First-principles data

Crystal  Functional  Remark  Result
ZrIr amorphous alloy (atomic ratio Zr:Ir = 74:26)  DFT (r2SCAN)  a learned potential made the glass  mass per unit volume 9.33 g/cm3
a-Al$_{19.7}$Y$_{11.6}$Si$_{7.3}$O$_{61.5}$  a learned potential  -  mass per unit volume 3.559 g/cm3; atomic number density 78.006 atoms/nm³; mean cationic coordination number 4.950